[RPBE on rescaled PBEsol geometries] cubic W (Im-3m, no. 229), crystal surface cut parallel to the (5 5 -2) plane, unreconstructed, vicinal to (110) (remark: not checked against measurements): surface energy = 3.38 J/m2
[r²SCAN+rVV10] Pt_6 cluster on hydroxylated α-Al2O3(0001) with 15.3 bridging OH groups per nm², lowest heaped or upright form: shortest Pt-Pt distance within the cluster = 2.41 Å, shortest distance to a surface O atom = 2.16 Å, net Bader charge on the cluster = -0.25 e, net Hirshfeld spin moment on the cluster = 2.1 μB, adhesion energy against the free cluster frozen in this shape (positive if bound) = 4.20 eV
[scalar-relativistic r²SCAN] free pair of neutral krypton atoms, lowest electronic state found: energy of the next electron configuration found above the lowest (1.1 Å apart) = 0.64 eV, energy of the next electron configuration found above the lowest (1.2 Å apart) = 0.32 eV, energy of the next electron configuration found above the lowest (1.3 Å apart) = 0.26 eV, energy of the next electron configuration found above the lowest (1.4 Å apart) = 0.04 eV, energy of the next electron configuration found above the lowest (1.6 Å apart) = 0.21 eV
[DFT (r2SCAN)] O vacancy decorated with 2 H atoms near the (001) interface of monoclinic HfO2 on amorphous SiO2, 1.5 Å into the monoclinic HfO2 from interface 1 (remark: one site in one model; the same calculation in HSE06 missed its lab check): transition level above valence band of monoclinic HfO2 (+2/0) = 2.93 eV, transition level above valence band of monoclinic HfO2 (0/-1) = 4.34 eV
[r²SCAN+rVV10//rev-vdW-DF2] CH3N(CH3)CH2CHN(CH3)CH3 adsorbed on Ni(111) (remark: the same calculation in rev-vdW-DF2 missed its lab check): formation energy (against CH4(g), NH3(g) and H2(g)) = 4.93 eV
[rev-vdW-DF2//PBE0-D3(BJ)] gas-phase reaction Zn(C2H5)(acac) → ZnH(acac) + C2H4, acac: acetylacetonate (remark: the same calculation in ωB97M-V missed its lab check on main-group barriers): activation enthalpy at 298 K (one step) = 185.2 kJ/mol
[r²SCAN+rVV10] amorphous Ta2O5 with 4.7 OH per 100 Å² of surface, reaction [C4H12NSi]* + Ru(tmm)(CO)3 → [C4H12NSi]Ru(tmm)(CO)2* + CO (Ru(tmm)(CO)3 = tricarbonyl(trimethylenemethane)ruthenium) at a full inhibitor layer of bis(dimethylamino)dimethylsilane (bound by SiMe2(NMe2)2 + H* → SiC4H12N* + C2H7N; 3.1 per nm²), less one molecule per cell,, 1.27 nm² cell (remark: an unconfirmed saddle; one patch of a glass that a learned potential made; the slab has a lower form): Bader charge of the reacting N atom at the transition state = -1.46 e, Bader charge of the reacting Ru atom at the transition state = 0.88 e, Bader charge of the reacting C atom at the transition state = 1.10 e
[DFT (r2SCAN)] orthorhombic Ge4Hf3Ni4 (Immm, no. 71), axes a < b < c: lattice constant a = 3.889 Å, lattice constant b = 6.472 Å, lattice constant c = 12.829 Å
[scalar-relativistic r²SCAN] free pair of neutral fluorine and iodine atoms, lowest electronic state found, positive if the I end is positive: dipole moment (1.8 Å apart) = 1.21 D
[DFT (r2SCAN)] low-density a-InGaZnO4 model with ρ = 5.24 g·cm⁻³, O atom (bonded to 1 In, 1 Ga and 2 Zn at 1.91 to 2.27 Å), defect-free, quenched sample 6 (remark: such values missed their lab check; a learned potential made the glass): quadrupole coupling C_Q of ¹⁷O = -3.76 MHz, field-gradient asymmetry η = 0.17
[harmonic transition-state theory on rev-vdW-DF2] the reaction SiH3OCH3* → SiH2OCH3* + H* on Si-terminated NbSi2(10-12) (remark: this method missed its lab check on barriers; the surface itself rearranges): log10 of the backward rate constant in s⁻¹ (300 °C, per site at unit coverages) = 7.7
[LDA on r²SCAN+rVV10 geometries] 5-cation-layer free-standing (111) slab of cubic P-43m HfO2, at +3% biaxial strain, bare, held to its symmetry (remark: not checked against measurements; keeps its phase only while its symmetry is held): surface energy (mean of both faces, relative to the equally strained crystal) = 1.65 J/m2, energy relative to the bulk monoclinic (P21/c) phase without strain = 690.5 meV per cation, vacuum level at the polarization's positive face minus that at its negative face = 0.06 eV
[rev-vdW-DF2] atomic chlorine overlayer on the molybdenum (111) surface, 1.2 nm² cell (remark: the surface itself rearranges): work function (11.6 per nm²) = 5.95 eV, mean Bader charge per adsorbate (11.6 per nm²) = -0.51 e, work function (12.5 per nm²) = 5.97 eV, mean Bader charge per adsorbate (12.5 per nm²) = -0.51 e, work function (13.3 per nm²) = 6.12 eV, mean Bader charge per adsorbate (13.3 per nm²) = -0.50 e
[HISS] near-interface C_Si in SiO2/4H-SiC (polar faces), 5.8 Å into the 4H-SiC from interface 1, the Si face, (0001), of 4H-SiC against SiO2 (remark: one site in one model; shallow levels aren't counted): stable charge with the Fermi level at the VBM of 4H-SiC = 1 e, stable charge with the Fermi level at the CBM of 4H-SiC = 0.00 e
[ωB97X-D3(BJ)] gaseous CoH(OB(OSiH3)2)Cp(CO): dipole moment = 5.55 D
[PBEsol ΔSCF on r²SCAN+rVV10 geometries] pristine iridium (111) substrate, N atom (in C6H14NSi; bonded to 2 C and Si) of reacted SiH3(NiPr2) (split into C6H14NSi (on Ir) and 3 × H (on Ir)), coverage 0.98 per nm² (remark: its lab check passed, but had no case like this; other products may be lower): core-level N 1s binding energy (from the Fermi level, calibrated to one measured line) = 398.16 eV
[LAK] interstitial O in a heterostructure of amorphous Ta2O5 between TiN(001) electrodes, 1.9 Å from the electrode's outer plane at interface 2, 8.6×10¹³ per cm² (remark: one site in one model): number of Bader electrons that the electrode gains from the defect = -0.75, Bader charge of the O atom = -1.25 e
[HISS] beta-N4Si3 (P6_3/m, no. 176), Si-on-N antisite defect, on the N site with 3 Si neighbours at a mean 1.73 Å, net spin 0 μB at charge +1 and 1 μB at charge 0 (remark: one charge is never the lowest (negative U); this method missed its lab check): transition level above valence band (+1/0) = 4.20 eV, transition level below conduction band (+1/0) = 2.42 eV
[LAK on r²SCAN geometries] a-InGaZnO (In:Ga:Zn = 3:1:1), O atom (bonded to 3 In; to 4 In without the defect; 3.22 Å from the defect) at an O vacancy holding one H (charge +1; as H on metal; the missing O was bonded to 3 In and 1 Ga; nearest metals Ga at 2.0 Å, In at 2.3 Å, In at 2.4 Å, In at 2.5 Å and In at 2.9 Å) (remark: such values missed their lab check; a learned potential made the glass): quadrupole coupling C_Q of ¹⁷O = -3.56 MHz
[scalar-relativistic r²SCAN] free pair of neutral krypton and xenon atoms, lowest electronic state found, classical scattering by the repulsive part of the potential, Kr striking Xe at rest, by laboratory energy (remark: this method missed its lab check on noble gases' repulsion below 80 eV): nuclear stopping cross section (at 164 eV) = 471 eV Å², nuclear stopping cross section (at 491 eV) = 825 eV Å², nuclear stopping cross section (at 1638 eV) = 1450 eV Å², nuclear stopping cross section (at 4915 eV) = 2270 eV Å²
[r²SCAN-D4//ωB97X-D3(BJ)] ion-pair production in the gas phase (e + GaF2(NH2) → GaF(NH2)⁺ + F⁻ + e) (remark: not checked against measurements): thermochemical threshold energy at 0 K = 10.01 eV
[transition-state theory on r²SCAN+rVV10] H/O/TiN(111) with a full O layer on the next-layer N sites and an H:O ratio of 1:3, H sitting on O, reaction Mo(cht)(CO)3 → Mo(cht)(CO)2* + CO (Mo(cht)(CO)3 = tricarbonyl(cycloheptatriene)molybdenum), 0.93 nm² cell, gas at 10 Pa (remark: not checked against measurements): Arrhenius activation energy of desorption of the gaseous product (250 °C) = 0.23 eV, log10 of the prefactor of desorption of the gaseous product in s⁻¹ (250 °C) = 14.5, log10 of the rate constant of desorption of the gaseous product in s⁻¹ (250 °C) = 12.4
[transition-state theory on ωB97M-V//r²SCAN+rVV10] amorphous SiO2 with 4.1 OH per 100 Å² of surface, reaction O-H* + Ru(EtCp)2 → O-Ru(EtCp)* + EtCpH (Ru(EtCp)2 = bis(ethylcyclopentadienyl)ruthenium) at a full inhibitor layer of benzotriazole (bound by benzotriazole + OH* → C6H4N3* + H2O; 2.1 per nm²), less one molecule per cell,, 1.45 nm² cell, gas at 10 Pa (remark: not checked against measurements; one patch of a glass that a learned potential made; the reference layer relaxed to a lower form; the slab has a lower form; with estimated vibrations): Arrhenius activation energy of the reaction from the adsorbed state (250 °C) = 1.93 eV, log10 of the rate constant of the reaction from the adsorbed state in s⁻¹ (250 °C) = -4.9, log10 of the reverse rate constant in s⁻¹ (250 °C) = 6.4, Arrhenius activation energy of desorption of the gaseous product (250 °C) = 1.20 eV, log10 of the rate constant of desorption of the gaseous product in s⁻¹ (250 °C) = 3.6, log10 of the forward rate per site in s⁻¹, ignoring the reverse reaction (250 °C) = -10.4
[rev-vdW-DF2] the reaction CHOH* → CH* + OH* on Rh(111) (remark: this method missed its lab check): activation barrier from the adsorbed reactant = 0.56 eV
[rev-vdW-DF2//r²SCAN+rVV10] clean (0001) surface of ruthenium, reaction [C4H9S]* + TiCl4 → Cl* + [C4H9S]TiCl3 at a full inhibitor layer of butanethiol (bound by BuSH → C4H9S* + ½ H2; 5.7 per nm²), 1.57 nm² cell (remark: not checked against measurements; from a constrained structure, not a true saddle; the top may be a constrained point on the way into the layer): transition-state energy (relative to the separated reactants) = 2.18 eV
[ωB97M-V//ωB97X-D3(BJ)] gas-phase dissociative electron attachment e⁻ + GaMe2I → GaMe2 + I⁻ (remark: not checked against measurements): thermochemical threshold energy at 0 K = 0.43 eV
[ωB97X-D3(BJ)] the gas-phase oxidative addition CuCl + CH4 → CuH(CH3)Cl: activation entropy at 298 K and 1 bar (from separated reactants, triplet path) = -81.4 J/(mol K), zero-point contribution to the activation enthalpy (from separated reactants, triplet path) = -17.6 kJ/mol
[hybrid DFT (HSE06)] monoclinic Ga2O3, C diffusing interstitially, path: the lowest for long-range travel along one line, charge 0 (remark: not checked against measurements): lowest principal value of the saddle's elastic dipole less the ground state's orientation average (positive if it expands the crystal) = -11.7 eV, middle principal value of the saddle's elastic dipole less the ground state's orientation average (positive if it expands the crystal) = 8.8 eV, highest principal value of the saddle's elastic dipole less the ground state's orientation average (positive if it expands the crystal) = 12.4 eV
[r²SCAN+rVV10] one Li atom on free-standing pristine monolayer 1H-WSe2, at 4% biaxial tension, at the transition state for passing through: deformation energy of the sheet = 1.91 eV
[hybrid DFT (HSE06)] m-O2Zr, vacancy–C complex (V_O–C_O), in the lowest form on its migration path (remark: not checked against measurements): relaxation volume (charge 0) = 4.1 Å³
[TASK] orthorhombic MoNi3 (Pmmn, no. 59), with the a axis shorter than b (remark: not checked against measurements): ballistic conductance per area (across the (001) plane) = 0.391 ×10¹⁵ S/m², ballistic conductance per area (across the (100) plane) = 0.466 ×10¹⁵ S/m², ballistic conductance per area (across the (010) plane) = 1.21 ×10¹⁵ S/m², ballistic conductance per area (across the (110) plane) = 0.834 ×10¹⁵ S/m², ballistic conductance per area (across the (101) plane) = 0.456 ×10¹⁵ S/m², ballistic conductance per area (across the (011) plane) = 0.837 ×10¹⁵ S/m²
[LAK] interstitial H in a Ti3AlC(001)/m-HfO2(001)/Ti3AlC(001) stack, 8.5 Å from the electrode's outer plane at interface 1, in the monoclinic HfO2, 7.5×10¹³ per cm² (remark: one site in one model): charge state at the electrode's Fermi level = -1 e, number of Bader electrons that the electrode gains from the defect = -0.20, Bader charge of the H atom = -0.57 e